Simulation summary

| Formula | System | Functional | Shortest nonbonded Cl···H distance between adsorbate Cl and surface H [Å] |
|---|---|---|---|
| SiMe3Cl adsorbed on AlN(10-10), with one NH2 on each top Al and one H on each top N | coverage 1.08 per nm², intact | r2SCAN+rVV10 | 2.83 |